First-principles data

Ta₃MoCo₂ (Fmm2), (110) surface plane, thickness t = 6.4 Å
functional: r²SCAN
work function: 4.44 eV